Formula & Space group & Functional & Shear modulus [GPa] & Young's modulus [GPa] & Poisson ratio & Density [g/cm³] & Hydrostatic bulk modulus [GPa] & Universal anisotropy index \\
\hline
La5Pt2As & #140 & r²SCAN & 16.9 & 46.2 & 0.36 & 8.54 & 56.0 & 0.18 \\
SrNiGeSi2 & #107 & r²SCAN & 56.9 & 141 & 0.24 & 5.17 & 90.5 & 0.07 \\
ErNiGe & #62 & r²SCAN & 66.9 & 169 & 0.26 & 9.68 & 119 & 0.19 \\
PtIn4 & #123 & r²SCAN & 17.8 & 49.0 & 0.38 & 8.76 & 65.9 & 2.5 \\
Ba3SrRu2O9 & #15 & r²SCAN & 31.8 & 85.9 & 0.35 & 6.02 & 95.0 & 0.89 \\
Ti5NbAl2 & #139 & r²SCAN & 48.5 & 128 & 0.32 & 4.74 & 120 & 1.9 \\
L21 Ni2HfGa & - & r²SCAN & 38.7 & 108 & 0.40 & 11.1 & 176 & 0.14 \\
Ca3IrGa3Ge2 & #189 & r²SCAN & 43.9 & 110 & 0.25 & 6.15 & 72.5 & 0.50 \\
CaSnSb & P4/nmm & r²SCAN+rVV10 & 21.0 & 53.3 & 0.27 & 5.06 & 38.0 & 2.3 \\
Mg2AuZn3 & #166 & r²SCAN & 51.7 & 130 & 0.26 & 7.39 & 89.1 & 0.39 \\
Ca2LaMg9 & #166 & r²SCAN & 22.7 & 56.0 & 0.24 & 2.22 & 35.3 & 0.20 \\
LaBiO3 & #161 & r²SCAN & 18.3 & 48.5 & 0.32 & 7.68 & 39.3 & 1.4 \\